Simulation summary

At the r²SCAN level, YbAgGe in P-62m shows a formation energy of -0.57 eV per atom.
At the HSE level, neutral antisite gold on the indium sublattice (AuIn) (next to 1 Ag and 8 Au) in intermetallic Au6AgIn3 in #11 (40-atom cell, from the pure elements) (remark: doubtful: it includes the strain energy of another functional's geometry) shows a formation energy of 0.62 eV.